According to r²SCAN+rVV10, wurtzite AlN:Y with 25% cation substitution and Y columns running along the c axis (Al36Y12N48 cell at zero stress, most favorable ferroelectric switching path found without constraints in 48 formula units) (remark: not checked against measurements) has a switching barrier of 78.6 meV per formula unit.